First-principles data

Task: estimate the r2SCAN+U result for Cu₂O₁₆Sb₄Zn₃ (P1).
Answer: ΔH_f -1.26 eV per atom